{"compound": "alpha-quartz SiO2", "space_group": "P3221", "system": "C on O's site next to interstitial Li, in its lowest form at each charge", "method": "DD-r2SCAN", "remark": "not checked against measurements", "lowest principal value of the elastic dipole (positive if it expands the crystal) (charge -1, Fermi level at the valence band top) [eV]": -1.8, "middle principal value of the elastic dipole (positive if it expands the crystal) (charge -1, Fermi level at the valence band top) [eV]": 4.7, "highest principal value of the elastic dipole (positive if it expands the crystal) (charge -1, Fermi level at the valence band top) [eV]": 6.5}
{"compound": "HfO₂/Si(001) interface", "system": "O vacancy with added F (charge +1; 0.5 Å into the amorphous HfO2 from the interface; nearest its centre are F at 0.0 Å, Si at 1.7 Å and O at 2.5 Å) in a stack", "method": "PBEsol on HSE06 geometries", "remark": "atoms' shifts narrowly missed their lab check; one small model of the interface", "initial-state O 1s binding-energy shift caused by the defect (mean over 2 atoms 3.8 Å from the defect's centre) [eV]": 0.17, "initial-state Si 2p binding-energy shift caused by the defect (one atom 4.0 Å from the defect's centre) [eV]": 0.26, "initial-state O 1s binding-energy shift caused by the defect (one atom 4.1 Å from the defect's centre) [eV]": 0.10}
{"compound": "ZB GaAs", "system": "Si-Te pair (Si_{As}–Te_{As}), charge 0, Cs symmetry, local vibrational mode: the highest of 3", "method": "r2SCAN", "harmonic wavenumber [cm-1]": 406, "harmonic wavenumber (64-site cell, one k-point) [cm-1]": 410, "harmonic wavenumber (³⁰Si in place of ²⁸Si at the defect's Si) [cm-1]": 395}
{"compound": "H adatom on Al/Co-terminated CoAl(110) with 3.3 CH₂CHCH₂ per nm² preadsorbed", "system": "in-plane cell area 0.91 nm²", "method": "rev-vdW-DF2", "shortest bond from adsorbate H to surface Co [Å]": 1.70, "shortest bond from adsorbate H to surface Al [Å]": 2.02}
{"compound": "dangling bond on a Ge atom back-bonded to three Ge atoms, with O added, near the interface between GeO₂ and Ge(001)", "system": "at a depth of 1.4 Å in the Ge from interface 2", "method": "HISS", "remark": "one site in one model; shallow levels aren't counted; a lower structure may be missing; the passivant also bonds to other atoms", "stable charge across the gap of Ge [e]": -1}
{"compound": "Ru(acac)3 adsorbed on Ru(10-15) precovered with 5.9 NH per nm²", "system": "1.69 nm² cell, acac: acetylacetonate", "method": "r2SCAN+rVV10//rev-vdW-DF2", "remark": "the same calculation in rev-vdW-DF2 missed its lab check on clean surfaces; the layer rearranges into a higher form than its reference, and a lower one may exist; the search may have missed a lower arrangement of the layer", "adsorption energy (negative if bound) [eV]": -3.11, "change in adsorption energy from the clean surface (positive if weaker) [eV]": 3.31}
{"compound": "amorphous form of Ga₂O₃", "system": "O atom (bonded to 3 Ga; 2.91 Å from the defect) at an O vacancy holding one H (charge -1; as H on metal; the missing O was bonded to 3 Ga; nearest metals Ga at 1.4 Å, Ga at 1.5 Å, Ga at 2.6 Å, Ga at 2.8 Å and Ga at 3.4 Å)", "method": "r2SCAN", "remark": "not checked against measurements; a learned potential made the glass; the structure isn't a minimum in HSE06; metals trap two of the electrons; without the cell's charged background, about 0.2 eV higher per unit of positive charge; with the core hole its sign may differ", "initial-state O 1s binding-energy shift (relative to its element's mean in the defect-free film) [eV]": -0.28, "initial-state O 1s binding-energy shift (relative to the same atom without the defect) [eV]": -0.12}
{"compound": "atomic N adsorbed on bare anatase TiO2(001)", "system": "coverage of 0.78 × 10¹⁴ cm⁻²", "method": "HSE06-D3//r2SCAN+rVV10", "remark": "not checked against measurements; the real surface's reconstruction is left out; the surface is metastable, as it has a lower form; a bond of the surface opens", "adsorption energy (negative if bound) [eV]": -2.92, "adsorption energy (against half a free N2 molecule) [eV]": 1.99}